{"formula": "Ti₃Ru", "sg": "No. 225", "xc": "LDA (VWN)", "remark": "doubtful: it includes the strain energy of another functional's geometry", "relative energy E_rel (reference: Immm structure) [meV atom⁻¹]": 128.6}